Crystal	Space group	System	Functional	Remark	Density of states within about 0.2 eV of the Fermi level [states/eV per atom]
(0001)-oriented RhCu₃Ga₃ surface	P6₃/m	d_slab = 6.2 Å	HISS	doubtful	0.254